DFT results

| formula | symmetry | case | theory | density of states within about 0.2 eV of the Fermi level [states/eV per atom] |
|---|---|---|---|---|
| Hf$_{4}$ZrC$_{2}$N$_{3}$ | Imm2, no. 44 | (001) plane strained biaxially by +0.5% | TPSS | 0.266 |